DFT results

Within HSE06+D3, monoclinic VTeI (space group P21/m) is found to have a magnetic moment of 0.67 μB per atom.
Within DFT-LDA, rhombohedral Ba6Os2N6O (space group R-3) is found to have a magnetic moment of 0.00 μB per atom.
Within GGA-PBEsol, tetragonal SmRh2Ge2 (100) (space group I4/mmm) (8.2 Å film) is found to have a magnetic moment of 1.15 μB per atom.
Within sX-LDA, a sheet of CoFCl (space group P21/m) (1 layer) is found to have a magnetic moment of 1.00 μB per atom.